Computed values

## InSn5 (F222), -1% biaxial strain in the (001) plane
DFT (PBE) results
cell volume per atom: 28.0 Å^3/atom

## PtCd2Zn (P4/mmm), +1% uniaxial strain along [001]
DFT (PBEsol) results
cell volume per atom: 17.2 Å^3/atom